crystal; space group; method; result
SrInSe2; P1, No. 1; r²SCAN+rVV10; cell volume per atom 31 A^3/atom
SrPd2Ag; R-3m, No. 166; r²SCAN; "σ_abs/V for a small spherical nanoparticle in water at λ = 400–700 nm 20 μm²/μm³; σ_abs/V for a small spherical nanoparticle in water at λ = 700–1350 nm 5.3 μm²/μm³"
TaMn4Ru; F-43m, No. 216; r²SCAN; net spin magnetic moment including spin–orbit interaction 1.06 μB per formula unit
V6MoRu5; Cmmm, No. 65; r²SCAN; "C11 398 GPa; C12 189 GPa; C13 166 GPa; C22 403 GPa; C23 162 GPa; C33 420 GPa"
Ba6Pt2Se; R3; r²SCAN; K0 19 GPa
RbGdMnSe3; Cmcm, No. 63; r²SCAN+rVV10; "Rb 4p electron count per atom (filled states) 6.0; rubidium 4p band centre (filled states only, valence band top at zero) -10.52 eV; Gd 5d electron count per atom (filled states) 1.9; Gd 4f electron count per atom (filled states) 7.1; gadolinium 4f band centre (filled states only, valence band top at zero) -4.53 eV; Mn 3d electron count per atom (filled states) 5.4"
Zr4AuC2Sb; P-6m2, No. 187; r²SCAN; formation energy -0.8 eV atom⁻¹
La3Co4P4; Immm, No. 71; r²SCAN; N(EF) 0.73 per eV per atom